First-principles data

r²SCAN+D3(BJ) run on Mo2V2S7Te (P3m1), neutral Vac_{S} (site 6 of 7), 36-site supercell finished: average outward relaxation of the first-neighbor shell around the defect = 0.336 Å, maximum host-atom displacement = 1.373 Å
DFT (LDA) run on Fe6AlGaSi4 (P6/mmm) finished: mean atomic volume = 12.7 Å3/atom
DFT-PBEsol run on In5Al3As8 (Cm), neutral V_{As} (site 5 of 8), 32-atom supercell, elemental reference states finished: energy of formation = 2.79 eV
DFT (r2SCAN) run on Y2Pd6P3 (P31m), Ta substituting for Y, 1 in 6 finished: density of electronic states g(E) within roughly 0.4 eV on either side of the Fermi level = 0.437 states/eV per atom
DFT (r2SCAN) run on VW8 (I4/mmm), (100) surface, 9.4 Å film finished: workfunction = 4.19 eV
r²SCAN-L run on SnGeSiO6 (11-20) (P312), film 9.6 angstroms in thickness finished: calculated VBM–CBM gap = 1.95 eV
MS1 run on K2TaNbO6 (I4mm), Hf_{Nb}, 1 out of 4 (remark: doubtful: the moment doesn't fit the electron count, so bands are partly filled on this k-mesh) finished: total magnetic moment per cell = 0.771 Bohr magnetons, maximum local spin moment = 0.049 Bohr magnetons
DFT (r2SCAN) run on LiLuS2 (I41/amd) finished: harmonic average of the effective mass of holes over crystal directions = 0.566 m_e, Hill-averaged shear modulus GH = 45.11 GPa, E_VRH = 109.5 GPa, C11 = 172.1 GPa, C12 = 34.03 GPa, C13 = 28.06 GPa
DFT-PBEsol run on Zn5S2Te3 (I-4m2) finished: C13 = 47.71 GPa, C33 = 77.74 GPa, C44 = 35.21 GPa, isotropic Poisson ratio (VRH) = 0.304, longitudinal sound speed in the polycrystalline material = 4.231 km/s, speed of sound (shear waves, polycrystal) = 2.246 km/s
DFT (r2SCAN) run on Ga2S3 (I41md), Ge substituting for Ga, 6.25% Ge finished: total magnetic moment per cell = 1 Bohr magnetons, maximum local spin moment = 0.198 Bohr magnetons
DFT-PBEsol run on Fe6ZrGe4 (R-3m), (0001) surface, 6.6 Å film (remark: not the ground state) finished: surface formation energy = 1.75 J/m2
DFT-PBEsol run on SrInN (P4/nmm) (remark: without LO-TO splitting) finished: highest optical phonon frequency at Γ = 600 1/cm